MS-B86bl run on MoPd7 in P-6m2 finished: D(E) averaged from about 0.2 eV below to about 0.2 eV above EF = 0.876 states/eV per atom
PET-OMat-S (machine-learned potential) run on Rh6Pt in C2/m finished: Hill shear modulus = 135.5 GPa, polycrystalline Young's modulus (Hill) = 343.4 GPa, Voigt-Reuss-Hill Poisson ratio ν_VRH = 0.267, longitudinal sound speed in the polycrystalline material = 5.617 km s⁻¹, transverse elastic wave velocity in the polycrystal = 3.165 km s⁻¹, Debye temperature ΘD from the average sound velocity = 432.4 K